[r2SCAN+rVV10] rock-salt INa: mean phonon frequency (Na) = 130 cm-1, mean phonon frequency (I) = 63 cm-1
[DFT-r2SCAN] shirokshinite (F2KMg2NaO10Si4): mean phonon frequency (K) = 87 cm-1, mean phonon frequency (Na) = 270 cm-1, mean phonon frequency (Mg) = 358 cm-1, mean phonon frequency (Si) = 595 cm-1, mean phonon frequency (O) = 533 cm-1, mean phonon frequency (F) = 290 cm-1
[DFT-r2SCAN] LaS6Sc3 (P2_1/m, #11): mean phonon frequency (La) = 118 cm-1, mean phonon frequency (Sc) = 199 cm-1, mean phonon frequency (S) = 235 cm-1
[r2SCAN+rVV10] Cl6Cs2LiSc (R-3m, #166): mean phonon frequency (Cs) = 57 cm-1, mean phonon frequency (Li) = 235 cm-1, mean phonon frequency (Sc) = 232 cm-1, mean phonon frequency (Cl) = 153 cm-1
[DFT-r2SCAN] CdSnYb (P-62m, #189): mean phonon frequency (Yb) = 73 cm-1, mean phonon frequency (Cd) = 88 cm-1, mean phonon frequency (Sn) = 111 cm-1
[r2SCAN+rVV10] Ba2La2Se5 (Cmce, #64): mean phonon frequency (Ba) = 89 cm-1, mean phonon frequency (La) = 103 cm-1, mean phonon frequency (Se) = 123 cm-1
[DFT-r2SCAN] CO3Sr (P2_1/m, #11): mean phonon frequency (Sr) = 134 cm-1, mean phonon frequency (C) = 1011 cm-1, mean phonon frequency (O) = 485 cm-1
[DFT-r2SCAN] Ca3MoN4 (Pmn21): mean phonon frequency (Ca) = 227 cm-1, mean phonon frequency (Mo) = 277 cm-1, mean phonon frequency (N) = 484 cm-1
[DFT-r2SCAN] Al7Au3Er (R-3c, #167): mean phonon frequency (Er) = 92 cm-1, mean phonon frequency (Au) = 103 cm-1, mean phonon frequency (Al) = 258 cm-1
[r2SCAN+rVV10] Al2MgSeTe3 (P1, #1): mean phonon frequency (Mg) = 228 cm-1, mean phonon frequency (Al) = 289 cm-1, mean phonon frequency (Te) = 101 cm-1, mean phonon frequency (Se) = 137 cm-1
[DFT-r2SCAN] O2S2SnSr2 (C2/m, #12): mean phonon frequency (Sr) = 131 cm-1, mean phonon frequency (Sn) = 157 cm-1, mean phonon frequency (O) = 410 cm-1, mean phonon frequency (S) = 200 cm-1
[r2SCAN+rVV10] S5SeSr6 (C2/m, #12): mean phonon frequency (Sr) = 122 cm-1, mean phonon frequency (Se) = 132 cm-1, mean phonon frequency (S) = 201 cm-1
[DFT-r2SCAN] F6MgSb (R-3, #148): mean phonon frequency = 252 cm-1, Debye temperature of the mean phonon frequency = 484 K, widest phonon gap = 77 cm-1, zero point energy = 46.9 meV/atom, isochoric specific heat at 298 K = 0.662 J/(g K)
[DFT-r2SCAN] F4Zr (P2_1/c, #14): mean phonon frequency (Zr) = 251 cm-1, mean phonon frequency (F) = 320 cm-1
[DFT-r2SCAN] Ba2RhTaO6 (P63/mmc): mean phonon frequency (Ba) = 103 cm-1, mean phonon frequency (Rh) = 257 cm-1, mean phonon frequency (Ta) = 186 cm-1, mean phonon frequency (O) = 421 cm-1
[DFT-r2SCAN] Ba2FInO3 (P4/nmm, #129): mean phonon frequency (Ba) = 101 cm-1, mean phonon frequency (In) = 184 cm-1, mean phonon frequency (O) = 340 cm-1, mean phonon frequency (F) = 155 cm-1
[DFT-r2SCAN] KGaCr2O8 (C2/m): mean phonon frequency (K) = 106 cm-1, mean phonon frequency (Ga) = 217 cm-1, mean phonon frequency (Cr) = 455 cm-1, mean phonon frequency (O) = 450 cm-1
[DFT-r2SCAN] NdO4Ta (C2/c, #15): mean phonon frequency (Nd) = 147 cm-1, mean phonon frequency (Ta) = 183 cm-1, mean phonon frequency (O) = 447 cm-1
[DFT-r2SCAN] Ba3In2MoO9 (Immm, #71): mean phonon frequency (Ba) = 97 cm-1, mean phonon frequency (In) = 184 cm-1, mean phonon frequency (Mo) = 270 cm-1, mean phonon frequency (O) = 369 cm-1
[DFT-r2SCAN] Cr2In2MnS6 (C2/m, #12): mean phonon frequency (Mn) = 143 cm-1, mean phonon frequency (In) = 102 cm-1, mean phonon frequency (Cr) = 200 cm-1, mean phonon frequency (S) = 218 cm-1
[DFT-r2SCAN] Cu2P7 (C2/m, #12): mean phonon frequency (Cu) = 147 cm-1, mean phonon frequency (P) = 319 cm-1
[r2SCAN+rVV10] CsLuSe2 (R-3m, #166): mean phonon frequency (Cs) = 64 cm-1, mean phonon frequency (Lu) = 98 cm-1, mean phonon frequency (Se) = 136 cm-1
[r2SCAN+rVV10] AsCaMgSbSr (Cmc2_1, #36): mean phonon frequency (Sr) = 104 cm-1, mean phonon frequency (Ca) = 168 cm-1, mean phonon frequency (Mg) = 233 cm-1, mean phonon frequency (Sb) = 107 cm-1, mean phonon frequency (As) = 135 cm-1
[DFT-r2SCAN] N3PTi (Amm2, #38): mean phonon frequency (Ti) = 321 cm-1, mean phonon frequency (P) = 538 cm-1, mean phonon frequency (N) = 587 cm-1
[r2SCAN+U] Cr2NiO6Ti (R3, #146): mean phonon frequency (Ni) = 225 cm-1, mean phonon frequency (Cr) = 313 cm-1, mean phonon frequency (Ti) = 318 cm-1, mean phonon frequency (O) = 472 cm-1
[DFT-r2SCAN] CaHfN2 (R-3m, #166): mean phonon frequency (Ca) = 252 cm-1, mean phonon frequency (Hf) = 145 cm-1, mean phonon frequency (N) = 468 cm-1
[DFT-r2SCAN] BaNdCuO2(BO3) (P4bm): mean phonon frequency (Ba) = 102 cm-1, mean phonon frequency (Nd) = 142 cm-1, mean phonon frequency (Cu) = 216 cm-1, mean phonon frequency (B) = 881 cm-1, mean phonon frequency (O) = 419 cm-1
[DFT-r2SCAN] Gd4Zr3O12 (P1): mean phonon frequency (Gd) = 143 cm-1, mean phonon frequency (Zr) = 216 cm-1, mean phonon frequency (O) = 412 cm-1
[r2SCAN+U] kieserite-type MnSeO4·H2O: mean phonon frequency (Mn) = 184 cm-1, mean phonon frequency (H) = 1689 cm-1, mean phonon frequency (Se) = 335 cm-1, mean phonon frequency (O) = 433 cm-1
[DFT-r2SCAN] C18Mn13Y10 (I-43m, #217): mean phonon frequency = 365 cm-1, Debye temperature of the mean phonon frequency = 699 K, widest phonon gap = 464 cm-1, zero point energy = 67.8 meV/atom, isochoric specific heat at 298 K = 0.429 J/(g K)
[r2SCAN+rVV10] rock-salt PbPo: mean phonon frequency (Pb) = 51 cm-1, mean phonon frequency (Po) = 64 cm-1
[DFT-r2SCAN] F6LiSb (R-3, #148): mean phonon frequency (Li) = 322 cm-1, mean phonon frequency (Sb) = 248 cm-1, mean phonon frequency (F) = 323 cm-1